Calculated properties

| Compound | Space group | Functional | AMSET-calculated best-axis power factor (PF) at 600 K, maximized over electron concentration [μW/(cm K²)] | n-type electrical conductivity from AMSET at a carrier density of 10¹⁹ cm⁻³ and T = 600 K [S/cm] | Electron mobility at n = 10¹⁹ cm⁻³ and 600 K (AMSET) [cm²/(V s)] |
|---|---|---|---|---|---|
| Cu2GeMgTe4 | No. 121 | AMSET without the carriers' screening of phonons (r²SCAN's bands fitted to HSE06's, with spin-orbit coupling) | 23.4 | 157 | 98 |
| AgGa3As2Se2 | P-4m2 | AMSET without the carriers' screening of phonons (r²SCAN's bands fitted to HSE06's, with spin-orbit coupling) | 8.6 | 532 | 332 |
| chalcopyrite AgGaSe2 | No. 122 | AMSET without the carriers' screening of phonons (r²SCAN's bands fitted to HSE06's, with spin-orbit coupling) | 5.3 | 245 | 153 |
| AsInTeZn | No. 160 | AMSET without the carriers' screening of phonons (r²SCAN's bands fitted to HSE06's, with spin-orbit coupling) | 8.1 | 718 | 448 |
| CdCu2S2SiTe2 | No. 5 | AMSET without the carriers' screening of phonons (r²SCAN's bands fitted to HSE06's, with spin-orbit coupling) | 9.0 | 193 | 120 |